Calculated properties

According to r2SCAN+rVV10, ZnMnTe2 (P-4m2, No. 115) has an E_f of -0.53 eV atom⁻¹.